Calculated properties

r²SCAN predicts that InGa2As2Sb [I-4m2] (+3.6% shear strain between [110] and [001]) (remark: without LO-TO splitting) has an ω<sub>max</sub>(Γ) of 243 cm⁻¹.

EAM (force field) gives Fe3Co2Pt [P-3m1] (remark: without LO-TO splitting) an ω<sub>max</sub>(Γ) of 294 cm⁻¹.